Simulation summary

trigonal Nb2VCN2 in No. 156
functional: DFT-HSE06
DOS near EF (about ±0.4 eV): 0.324 states/eV per atom

monoclinic scandium hafnium niobium nitride (Sc2Hf3NbN6) in No. 12
functional: HISS
DOS near EF (about ±0.4 eV): 0.196 states/eV per atom

monoclinic Pt7Ag5 intermetallic in No. 10, neutral point defect Pt(Ag) (next to 8 Ag and 4 Pt), simulation box of 24 atoms
functional: DFT-HSE06
DOS near EF (about ±0.4 eV): 0.609 states/eV per atom

HfPtPd2 in P4/mmm
functional: DFT-r2SCAN
DOS near EF (about ±0.4 eV): 0.316 states/eV per atom